{"compound": "reaction Ir(Me-amd)(CO)2* → Ir(CO)2* + Me-amd* on Ir(111) precovered with 1.9 Me-amd per nm²", "system": "1.61 nm² cell, Me-amd: N,N'-dimethylacetamidinate", "method": "r2SCAN+rVV10//rev-vdW-DF2", "remark": "the same calculation in rev-vdW-DF2 missed its lab check on clean surfaces' barriers; DFT didn't follow the whole path", "activation barrier from the adsorbed reactant [eV]": 0.32, "energy of the transition state relative to the gas-phase reactant [eV]": -3.44, "energy of the transition state less that on the clean surface, both relative to the gas [eV]": 0.27}
{"compound": "the reaction Ru(cymene)(chd)* → Ru(cyclo[C(C(CH3)2)CHCHC(CH3)CHCH])(chd)* + H* on Ru(0001) precovered with 5.0 O per nm²", "system": "1.59 nm² cell, chd: 1,3-cyclohexadiene, cymene: p-cymene", "method": "RPBE//rev-vdW-DF2", "remark": "the reactant is unbound in this method, so this means little", "activation barrier from the adsorbed reactant [eV]": 1.68}